Computed values

compound & symmetry & case & functional & remark & result \\
\hline
Pb2Zn3STe4 & R3m & lattice fixed to that of Cd2Zn3STe4 & r2SCAN & - & hole conductivity effective mass (directional harmonic mean) 0.410 m0 \\
Tl2NbO3F & I4mm & [100] axis strained uniaxially by -0.5% & PBEsol & doubtful & hole conductivity effective mass (directional harmonic mean) 0.874 m0 \\
CTe2 & Pbcn & +1.6% (001) biaxial strain & r²SCAN+D3(BJ) & - & hole conductivity effective mass (directional harmonic mean) 0.550 m0; strain energy 0.731 meV/atom; mean in-plane normal stress in the tension-positive convention 0.204 GPa \\
Pb3Sn2HgS6 & C2/m & - & r2SCAN & - & hole conductivity effective mass (directional harmonic mean) 0.163 m0 \\
C6H18Cr2N12 & R-3 & [1-100] axis strained uniaxially by -1.6% & HSE06 & doubtful & hole conductivity effective mass (directional harmonic mean) 5.900 m0 \\
Hg3AsI3 & Pm & - & mBJ & - & hole conductivity effective mass (directional harmonic mean) 0.187 m0 \\
SiO2 & P21 & - & r2SCAN & doubtful & hole conductivity effective mass (directional harmonic mean) 2.634 m0 \\
Cd3Sn2Se3TeS & Cm & on the lattice of Cd3Zn2Se3TeS & PBEsol & - & hole conductivity effective mass (directional harmonic mean) 0.531 m0 \\
RbKCu2C4 & P-4m2 & under 4 GPa & MGGAC & - & hole conductivity effective mass (directional harmonic mean) 3.154 m0 \\
CsRb2Ag3As2 & R-3m & - & TASK & - & hole conductivity effective mass (directional harmonic mean) 1.054 m0 \\
LiAcFeH6 & P3m1 & [0001] axis strained uniaxially by -0.5% & r2SCAN & doubtful & hole conductivity effective mass (directional harmonic mean) 7.155 m0 \\
LaMnSbO6 & P312 & at 9 GPa & HISS & doubtful & hole conductivity effective mass (directional harmonic mean) 1.672 m0 \\
KAgC2N2 & R-3m & [1-100] axis strained uniaxially by -2% & AM05 & doubtful & hole conductivity effective mass (directional harmonic mean) 2.734 m0 \\
Mo3SSe5 & Cm & -1.5% biaxial strain in the (001) plane & r²SCAN+D3(BJ) & - & hole conductivity effective mass (directional harmonic mean) 0.833 m0; strain energy 4.122 meV/atom; mean in-plane normal stress in the tension-positive convention -2.103 GPa \\
InGaAl4As4P2 & Cm & on the lattice of InGaAl4Sb4P2 & PBEsol & doubtful: the gap is so narrow that the bands may be inverted & hole conductivity effective mass (directional harmonic mean) 0.072 m0 \\
NaLiZnSe2 & P3m1 & - & PBEsol & - & hole conductivity effective mass (directional harmonic mean) 0.446 m0; Hill-averaged shear modulus GH 20.51 GPa; Young's modulus (Voigt–Reuss–Hill average) 51.76 GPa; elastic constant C11 75.72 GPa; elastic constant C12 29.13 GPa \\